First-principles data

molybdenum dioxide (space group No. 60)
functional: r2SCAN+U
ΔHf: -2.00 eV/atom
expt.: MoO2 (P21/c): formation enthalpy -142.8 kcal/mol

ZnIn2SnSb4 (space group No. 7)
functional: r2SCAN+rVV10
mass density: 5.70 g/cc
ΔE vs. competing phases: 13 meV atom⁻¹
cohesive energy of the solid: 2.83 eV/atom

Au2CmBr5 (space group No. 2)
functional: r2SCAN+rVV10
ΔHf: -1.07 eV/atom

NiAl3O6 (space group R3)
functional: r2SCAN+U
rigidity modulus: 147.2 GPa
Young's modulus E: 368 GPa

Nb2V4O9 (space group No. 9)
functional: HSE06
computed band-gap energy: 0.96 eV

ZnMn4O5 (space group No. 82)
functional: LDA+U, by the generalised Bloch theorem
spin-spiral wavelength λ (generalised Bloch theorem): 16 Å

phosphorus oxynitride (space group No. 1)
functional: r²SCAN
mass density: 2.15 g/cc
cohesive energy of the solid: 4.71 eV/atom

ordered Hf0.5Zr0.5Pt3 (space group No. 166)
functional: r²SCAN
rigidity modulus: 108 GPa
Young's modulus E: 282 GPa

Ni11Ir (space group No. 189)
functional: r²SCAN
magnetic moment per atom: 0.74 μB/atom

Y2Ni2S5 (space group No. 146)
functional: r2SCAN+rVV10
largest atom-resolved magnetic moment: 1.28 μB
saturation magnetization: 0.00 T
unsigned degree of spin polarisation at EF: 100 %

AgZn2InS4 (space group P3m1)
functional: r2SCAN+rVV10
mass density: 5.09 g/cc
cohesive energy of the solid: 3.42 eV/atom

Mn4Ni7Zn (space group No. 99)
functional: r²SCAN
magnetic moment per atom: 0.88 μB/atom